MACE-MPA-0 (machine-learned potential) gives TiIrO4 (Pmmm, #47) (uniaxial strain ∥ [010]: +1%) a cell volume per atom of 11.0 Å3/atom.